According to DFT-r2SCAN, an O atom (bonded to 2 In, 1 Ga and 1 Zn; 3.91 Å from the defect) at an O vacancy (charge +2; the missing O was bonded to 1 In and 2 Ga; nearest metals Ga at 1.9 Å, Ga at 2.2 Å, In at 2.3 Å, Zn at 2.8 Å and Zn at 2.9 Å) in non-crystalline InGaZnO4 (remark: not checked against measurements; a learned potential made the glass; without the cell's charged background, about 0.2 eV higher per unit of positive charge; with the core hole its sign may differ) has an initial-state oxygen 1s core-electron binding energy minus its mean value in the film without defects of 0.03 eV and an initial-state chemical shift of the O 1s XPS binding energy from the same atom's defect-free value of 0.02 eV.